{"compound": "O vacancy near where SiO2 meets the (1-100) face of 4H-SiC", "system": "z = 1.2 Å into a-SiO2 (z = 0 at interface 2), bonding neighbors: 2 Si", "method": "HSE06", "remark": "one site in one model; a metastable level; the defect moves or rebonds away from this site; this method missed its lab check", "(-1/-2) charge transition level above the a-SiO2 VBM [eV]": 4.86, "thermodynamic transition level (-1/-2), energy below the conduction band minimum of amorphous SiO2 [eV]": 2.61}